SiO2/Si(001), Si dangling bond (backed by three Si, a model of the Pb1 centre) near the interface, 0.6 Å into the Si from interface 2, total charge 0, reaction: Si-H + H2S → Si-SH + H2 | r2SCAN + transition-state theory with a kT/h prefactor (remark: one path at one site in one model; not checked against measurements) | log10 of the zero-point-corrected reverse rate per second (at 125 °C): -10.2 | log10 of the zero-point-corrected reverse rate per second (at 400 °C): -0.5
Ge dangling bond bonded to two Si atoms and one Ge atom near the interface between SiO2 and fully relaxed Si0.75Ge0.25(001), 1.4 Å into the Si0.75Ge0.25 from interface 1, total charge 0, reaction: Ge• + H2O → Ge-OH + H | LC-ωPBE + transition-state theory with a kT/h prefactor (remark: one path at one site in one model; the bonds that change differ from those named; the released atom ends up bonded, not free; more than one step, with one saddle converged; the products have a lower arrangement; not checked against measurements) | log10 of the zero-point-corrected reverse rate per second (at 125 °C): -1.4 | log10 of the zero-point-corrected reverse rate per second (at 400 °C): 4.7
regular O atom near the interface of SiO2 on 4H-SiC(1-100), 2.0 Å into the amorphous SiO2 from interface 1, total charge +1, reaction: among the atoms of H in a bond of the channel, a step that breaks C-H and forms O-H | HISS + transition-state theory with a kT/h prefactor (remark: one path at one site in one model; a more direct path may be much lower; the products have a lower arrangement; not checked against measurements) | log10 of the zero-point-corrected reverse rate per second (at 125 °C): -5.9 | log10 of the zero-point-corrected reverse rate per second (at 400 °C): 2.0